Compound & Symmetry & System & Method & α at 248 nm based on the HSE06 electronic structure [per μm] & Electronic contribution to the relative permittivity from HSE06 bands at the independent-particle level \\
\hline
ZrBaTe$_3$ & Pnma, #62 & wavelength: 248 & HSE06 with independent particles & 82.24 & 12.20 \\